Simulation summary

Task: estimate the vdW-DF-cx result for HfZrCN (space group Cm) (-1.6% uniaxial strain parallel to [100]).
Answer: N(E) within ~0.4 eV of E_F 0.227 states/eV per atom

Q: What does AM05 give for Fe3O4 (space group F-43m)?
A: The N(E) within ~0.4 eV of E_F is 0.807 states/eV per atom, the spin polarisation near the Fermi level is -30.03 % and the largest on-site spin moment is 3.758 Bohr magnetons.
In the lab, Fe3O4 (Fd-3m) shows an ordered moment of 3.82 μB (for Fe, A site, polarized neutron diffraction).

Q: What does PBEsol give for CoRhAl2 (space group Imm2) (lattice parameters set to CoNiAl2 values) (remark: doubtful)?
A: The N(E) within ~0.4 eV of E_F is 0.351 states/eV per atom.

Task: estimate the r2SCAN result for HfNb3O8 (space group P-42m).
Answer: N(E) within ~0.4 eV of E_F 0.634 states/eV per atom

Task: estimate the vdW-DF-cx result for Ta2ReMoSe8 (space group P3m1).
Answer: N(E) within ~0.4 eV of E_F 0.530 states/eV per atom, spin polarisation near the Fermi level 5.00 % and largest on-site spin moment 0.345 Bohr magnetons

Q: What does PBEsol give for HfW2N3 (space group P2/m) (at p = 10 GPa)?
A: The N(E) within ~0.4 eV of E_F is 0.500 states/eV per atom.

Task: estimate the r2SCAN result for rhombohedral Bi (space group R-3m) (remark: doubtful).
Answer: N(E) within ~0.4 eV of E_F 0.139 states/eV per atom

Q: What does PBE give for Ni2CuAl (space group P3m1)?
A: The N(E) within ~0.4 eV of E_F is 0.600 states/eV per atom.

Task: estimate the AM05 result for Ge3Si2C (space group Cm) (remark: doubtful: the cell's symmetry or starting geometry may have kept it from a lower structure).
Answer: N(E) within ~0.4 eV of E_F 0.103 states/eV per atom

Task: estimate the PBE result for ordered PdSe0.75S1.25 (space group R3) (-0.8% (0001) biaxial strain).
Answer: N(E) within ~0.4 eV of E_F 0.599 states/eV per atom, strain energy 0.899 meV/atom and mean in-plane normal stress in the tension-positive convention -0.956 GPa

Task: estimate the PBE result for Cd3S2Se (space group P2/m) (-2.4% (001) biaxial strain).
Answer: N(E) within ~0.4 eV of E_F 0.092 states/eV per atom

Task: estimate the SCAN result for Ti2PtNiSi2 (space group Pmn21).
Answer: N(E) within ~0.4 eV of E_F 0.405 states/eV per atom